Computed values

## the gas-phase dissociative ionization e⁻ + Ba(OH) → Ba + OH⁺ + 2 e⁻
CCSD(T)//ωB97X-D3(BJ) results
remark: not checked against measurements
thermochemical threshold at 0 K: 17.36 eV

## bare Si(100) p(2×2) surface with tilted dimers, C atom (bonded to H, O and 2 C) of intact adsorbed AlMe2(OiPr), adsorbed at a surface density of 0.85 × 10¹⁴ per cm²
r2SCAN ΔSCF on r2SCAN+rVV10 geometries results
remark: not checked against measurements; at best metastable, as a reacted form is lower
initial-state part of the C 1s shift (relative to C bonded to H, O and 2 C in gaseous AlMe2(OiPr)): 1.62 eV

## a 4-layer stack of GaS in AbbA BccB CaaC AbbA stacking, sites lettered from the bottom, anions in capitals
rev-vdW-DF2 with spin-orbit coupling results
remark: not checked against measurements
change in average atomic-site electrostatic potential from layer 1 to layer 2 (numbered from the bottom up): -8.8 mV
change in average atomic-site electrostatic potential from layer 2 to layer 3 (numbered from the bottom up): -16.4 mV
change in average atomic-site electrostatic potential from layer 3 to layer 4 (numbered from the bottom up): -23.3 mV

## SiCl₃ on Si-terminated tetragonal MoSi₂(112) with 12.1 preadsorbed O atoms per nm², cell cross-section 1.24 nm^2
r2SCAN+rVV10//rev-vdW-DF2 results
remark: the same calculation in rev-vdW-DF2 missed its lab check on clean surfaces; the surface itself rearranges; the layer rearranges into a lower form than its reference; an adsorbed state may be short-lived; may include a further rebuilding of the surface
change in adsorbate binding energy from the clean surface (positive = weakened, negative = strengthened): 0.68 eV

## clean (111) facet of Cu, reaction HfCl4 → HfCl3* + Cl* at a full inhibitor layer of butanethiol (bound by BuSH → C4H9S* + ½ H2; 6.1 per nm²), simulation cell cross-section 1.48 nm²
r2SCAN+rVV10 results
remark: not checked against measurements; a higher saddle may lie on the way; an inhibitor lifts off the surface, over an unknown barrier; includes a rearrangement of the surface; the inhibitors move aside, over an unknown barrier
apparent barrier (transition state vs. separated reactants): 1.85 eV
energy barrier with respect to the adsorbed state: 2.15 eV
ΔE‡ shift of the TS level by the inhibitor (inhibited − uninhibited, best site on each): 2.96 eV

## the reaction cyclo[C(CHCH2)CCCHCH]* + O* → cyclo[C(CHCH)CCCHCH]* + OH* on Ru(10-15)
harmonic transition-state theory on rev-vdW-DF2 results
remark: this method missed its lab check on barriers
log10 of the site-normalized forward rate constant in s⁻¹ at unit coverages, 200 °C: -0.1
log10 of the site-normalized forward rate constant in s⁻¹ at unit coverages, 300 °C: 2.1
log10 of the site-normalized forward rate constant in s⁻¹ at unit coverages, 400 °C: 3.6
log10 kb (s⁻¹ per site, unit coverages) at 300 °C: 3.4

## amorphous In-Ga-Zn oxide (In:Ga:Zn = 1:2:1), O atom (neighbours Ga at 1.84 Å (which has 4 O), Zn at 2.06 Å (4 O), In at 2.25 Å (6 O); 2.88 Å from the defect) at interstitial H (charge 0; as H on metal; nearest metals Zn at 1.6 Å, Ga at 2.6 Å, Zn at 3.2 Å, Ga at 3.4 Å and In at 3.4 Å)
r²SCAN results
remark: a learned potential made the glass; the structure isn't a minimum in HSE06; this form is never the stable one in HSE06
contact hyperfine parameter for O-17: -30.9 MHz
smallest-magnitude ¹⁷O A-tensor principal component: -15.4 MHz
intermediate-magnitude principal value of the ¹⁷O hyperfine tensor: -15.6 MHz
largest-magnitude principal value of the ¹⁷O hyperfine tensor: -61.7 MHz

## Y-doped tetragonal (P42/nmc) Hf₀.₅Zr₀.₅O₂ with Y on 6.25% of cation sites and compensating vacancies on 1.56% of O sites, lattice-matched to the polar phase's (001) plane under -2% biaxial strain, own minimum-energy orientation, cation disorder from a single Hf₁₅Zr₁₅Y₂O₆₃ SQS
r2SCAN+rVV10 results
theoretical density: 8.286 g/cm3
ω_eff of the polar phonons: 235 1/cm

## acid ionization of [Cu(OH)₂(H₂O)₃] to [Cu(OH)₃(H₂O)]⁻ and H⁺ with loss of H₂O in aqueous solution
ωB97M-V/C-PCM//B3LYP-D4 with no outer waters and a literature proton hydration energy results
remark: the same calculation in ωB97M-V/SMD missed its lab check
−log Ka at 25 °C: 11.8

## β-trisilicon tetranitride, C_Si-Ti_Si, charge -2, C1 symmetry, atom: the defect's C, with 3 N and 1 Ti as neighbours
r²SCAN results
remark: the ground state's spin is unsure; the defect has a further local mode, which wasn't calculated; further local modes may be missing
largest wavenumber from the one-atom partial Hessian (rest of the lattice frozen): 870 1/cm
Einstein wavenumber along the intermediate principal axis (all other atoms fixed): 743 1/cm
single-atom vibrational frequency in the softest direction with all other atoms frozen: 658 1/cm

## bare (0001) surface of α-Al₂O₃, C atom (bonded to H and 2 C; one of 4 alike) of intact adsorbed benzotriazole, adsorbed at a surface density of 0.73 × 10¹⁴ per cm²
r2SCAN+rVV10 results
bond length d(C-H): 1.08 angstrom
lower end of the C–C bond-length range: 1.38 angstrom
d_max(C–C): 1.41 angstrom
vertical offset Δz from the highest non-H atom of the pre-adsorption surface: 5.5 angstrom

## amorphous 3:2:1 indium-gallium-zinc oxide, O atom (neighbours Ga at 1.85 Å (which has 3 O), Zn at 1.92 Å (4 O), In at 2.13 Å (5 O); 3.26 Å from the defect) at an O vacancy holding two H (charge +1; as H2; the missing O was bonded to 2 In, 1 Ga and 1 Zn; nearest metals Ga at 2.0 Å, Zn at 2.6 Å, In at 2.8 Å, In at 3.1 Å and In at 3.6 Å)
LAK on r2SCAN geometries results
remark: a learned potential made the glass; it may ionize in a larger cell; this form is never the stable one in HSE06
integrated s spin density within the atom's PAW sphere: 0.010 electrons
p contribution to the atom's net spin in its projector augmented-wave (PAW) sphere: 0.057 electrons

## WSi2 (I4/mmm), C11b structure, under a constant hydrostatic tension of 2 GPa, in tension along [100], other stresses relaxed, stress and strain counted from the hydrostatic state
r²SCAN results
remark: past the first instability in r2SCAN
length of the most stretched Si–Si bond at 15% tensile strain: 2.765 angstrom
length of the most stretched Si–Si bond at 15.6% tensile strain: 2.770 angstrom
length of the most stretched Si–Si bond at 16.2% tensile strain: 2.776 angstrom
length of the most stretched Si–Si bond at 16.9% tensile strain: 2.780 angstrom
length of the most stretched Si–Si bond at 17.5% tensile strain: 2.784 angstrom

## single gas-phase pair of neutral Ni and Zr atoms, lowest-energy state found, with respect to the isolated atoms
scalar-relativistic CCSD(T) results
remark: not checked against measurements
E_int at R = 0.3 Å: 7333.4 eV
E_int at R = 0.35 Å: 4892.1 eV
E_int at R = 0.4 Å: 3412.6 eV
E_int at R = 0.45 Å: 2435.0 eV
E_int at R = 0.5 Å: 1775.2 eV
E_int at R = 0.6 Å: 997.8 eV

## InGaZnO₄ with an amorphous structure, O atom (bonded to 2 In, 1 Ga and 1 Zn; 2.58 Å from the defect) at an O vacancy (charge +2; the missing O was bonded to 2 Ga and 1 Zn; nearest metals Ga at 2.1 Å, Zn at 2.2 Å, Ga at 2.6 Å, Zn at 3.0 Å and In at 3.2 Å)
HSE06 on r2SCAN geometries results
remark: such values missed their lab check; a learned potential made the glass
¹⁷O quadrupole coupling constant (C_Q): -3.10 MHz

## SiH₂⁻ + F dissociation channel of electron attachment to an isolated SiH₂F molecule
ωB97M-V//ωB97X-D3(BJ) results
remark: not checked against measurements
thermochemical threshold at 0 K: 4.28 eV

## atomic hydrogen overlayer on the molybdenum (111) surface, cell cross-section 1.2 nm^2
RPBE//rev-vdW-DF2 results
ΔEf per adsorbate at 0.8 nm^-2 vs. H₂(g), mean: -0.47 eV
ΔEf per adsorbate at 2.5 nm^-2 vs. H₂(g), mean: -0.49 eV
ΔEf per adsorbate at 5.8 nm^-2 vs. H₂(g), mean: -0.51 eV
ΔEf per adsorbate at 8.3 nm^-2 vs. H₂(g), mean: -0.46 eV
ΔEf per adsorbate at 11.6 nm^-2 vs. H₂(g), mean: -0.41 eV
ΔEf per adsorbate at 14.1 nm^-2 vs. H₂(g), mean: -0.38 eV

## tetragonal Al2 La1 Zn2 (I4/mmm, no. 139), relaxed using the r2SCAN functional
LAK + Boltzmann transport with a constant mean free path results
remark: the same calculation in r2SCAN missed its lab check; a component's sign depends on the scattering that is assumed
ordinary Hall coefficient R0 at 295 K in a weak field parallel to a (negative for electron-like carriers): 7.60 ×10⁻¹⁰ m³/C
ordinary Hall resistivity per unit field ρH/B at 295 K for weak B along c (negative for electron-like conduction): 1.76 ×10⁻¹⁰ m³/C
orientation-averaged normal Hall coefficient at 295 K (low field, negative for n-type conduction): 5.66 ×10⁻¹⁰ m³/C

## N at the Ir(111)/N-terminated TiN(111) coincidence interface, areal solute density 1/1.02 nm⁻², commensurate 16:13 surface cells, θ = 13.9°, ε(TiN) = 0.8%, 0.8%
r²SCAN results
remark: not checked against measurements; an idealized interface, with no sites tried inside the TiN
free-surface segregation energy from an interstitial site in bulk Ir (negative if bound), solute on the TiN fracture surface: -1.98 eV

## c-Ge (Fd-3m) at a substitutional Te doping level of 8.1×10²⁰ cm⁻³ (atomic fraction 1.85%), periodic dopants in charge state q = 0, undoped lattice parameters from r2SCAN, w/o SOC, CB edge taken as Ec(L)
TASK on r2SCAN geometries results
remark: not checked against measurements
doping-induced shift of the lowest level of the split conduction band edge: -0.204 eV
spectral weight (split conduction band edge, lowest level): 85 %
conduction band edge shift ΔEc on doping (second-lowest split level): 0.357 eV
CB-edge spectral weight in the 2nd-lowest split level: 12 %

## the gas-phase dissociation InMe2(NEtMe) → InMe2 + NEtMe
ωB97M-V//ωB97X-D3(BJ) results
remark: not checked against measurements
bond strength (BDE, 0 K): 2.66 eV

## Si impurity replacing Hf at the 180° DW on (100) in the polar o-phase (Pca2_1) of Hf₀.₅Zr₀.₅O₂, tetragonal pattern unchanged across the wall, polar layers unshifted, cations ordered in alternating planes ⊥ c, charge q = 0, defect position (0, 0, 0) in nonpolar parent-cell coordinates, wall area 51 Å²/defect
r2SCAN+rVV10 results
remark: not checked against measurements; the defect partly reverses its neighbours
absolute value of the defect energy difference between the two domains: 0.015 eV

## Al(CH₃CH(CH₂)CH₃)2(Me-amd)(ads) on CoAl(110) (Al/Co termination), Me-amd: N,N'-dimethylacetamidinate
r2SCAN+rVV10//rev-vdW-DF2 results
remark: the same calculation in rev-vdW-DF2 missed its lab check on binding energies; the program warned about an electronic state; the slab's lower magnetic state isn't used
adsorption Gibbs free energy ΔG_ads(T, p) at T = 200 °C and p = 10 Pa, harmonic approximation: -0.72 eV
adsorption Gibbs free energy ΔG_ads(T, p) at T = 300 °C and p = 10 Pa, harmonic approximation: -0.36 eV
adsorption Gibbs free energy ΔG_ads(T, p) at T = 400 °C and p = 10 Pa, harmonic approximation: 0.00 eV

## SiH4 adsorbed on bare Pt(111), coverage 0.94 per nm², reacted: split into SiH (on Pt) and 3 × H (on Pt), 3 Si-H bonds opened
r2SCAN+rVV10 results
remark: this method missed its lab check
reactive adsorption energy from the gas (negative if exothermic): -3.85 eV

## clean (101) facet of anatase-phase TiO₂, ordered monolayer of the phosphonic acid C11H25O4P (R-PO(OH)2 → RPO3H* + H*, R = 11-hydroxyundecyl, H* on a surface anion)
optB88-vdW on rev-vdW-DF2 geometries results
remark: not checked against measurements; a small difference, which magnifies errors
reaction energy per additional molecule as coverage goes from 2.58 to 3.45 nm⁻² (negative if favourable): -3.4 eV

## amorphous 4:1:1 indium-gallium-zinc oxide, Ga atom (bonded to 5 O; to 6 O without the defect; 3.56 Å from the defect) at interstitial H (charge -1; as H on metal; nearest metals In at 1.8 Å, In at 2.5 Å, In at 2.9 Å, Zn at 3.3 Å and Zn at 3.5 Å)
LAK on r2SCAN geometries results
remark: such values missed their lab check; a learned potential made the glass; usually not the lowest form at this charge; includes a lasting rearrangement of the glass
⁷¹Ga C_Q: -18.6 MHz

## baddeleyite-type hafnium(IV) oxide, Nᵢ-Nᵢ, charge +1, spin 1/2, about C1 symmetry, nucleus: Hf with 7 O at 2.08 to 2.30 Å and 1 N at 2.39 Å, 3.27 Å from the atom with the most spin
DD-PBE0 on HSE06 geometries results
remark: this charge is never the stable one
site spin magnetisation (Voronoi-cell integration): 0.018 electrons

## monoclinic gallium sesquioxide, V_Ga-Hᵢ, ground-state structure at each charge state q
HSE results
remark: the supercell may bias an open shell's anisotropy; not checked against measurements
formation enthalpy change ΔHf of the defect (q = -1, EF = E_VBM) at -1.5% hydrostatic volumetric strain: -52 meV
formation enthalpy change ΔHf of the defect (q = -1, EF = E_VBM) at +1.5% hydrostatic volumetric strain: 36 meV
change in defect formation energy at -2% biaxial strain in the (001) plane for charge state -1, with the Fermi level at the VBM: -312 meV
change in defect formation energy at +2% biaxial strain in the (001) plane for charge state -1, with the Fermi level at the VBM: 188 meV
ΔE^f (q = -1, EF = Ev, σ ∥ [100], ε = -1%): -1 meV
ΔE^f (q = -1, EF = Ev, σ ∥ [100], ε = +1%): 0 meV

## SiCl4 adsorbed on bare GaN(10-10), coverage 1.01 per nm², intact
RPBE-D3//r2SCAN+rVV10 results
remark: not checked against measurements; at best metastable, as a reacted form is lower in r2SCAN+rVV10
E_ads (negative for stable adsorption): -0.57 eV

## the reaction Rh(C2H4)2(acac)* → Rh(CH3C(O)CHC(CH2)O)(C2H4)2* + H* on Rh(111) precovered with 23.5 B per nm², 1.57 nm² cell, acac: acetylacetonate
RPBE//rev-vdW-DF2 results
remark: this method puts whole depositions too far uphill; an adsorbed state may be short-lived; the surface itself rearranges; the layer rearranges into a lower form than its reference; the layer has a lower arrangement that the search missed; the search may have missed a lower arrangement of the layer
reaction energy for separately adsorbed reactants and products: -1.66 eV

## gaseous SiO2, name: silicon dioxide
ωB97X-D3(BJ) results
r(Si-O) (center to ligand): 1.505 angstrom
oxygen–silicon–oxygen angle: 180 °

## gas-phase ion-pair formation e⁻ + HfCl2(OtBu) → HfCl2⁻ + OtBu⁺ (rearranged) + e⁻
ωB97M-V//ωB97X-D3(BJ) results
remark: not checked against measurements
thermochemical threshold at 0 K: 9.82 eV